Calculated properties

Sc2TiCo5B2 (P4/mbm) by DFT-r2SCAN => shear modulus 123 GPa, Young's modulus of elasticity 300 GPa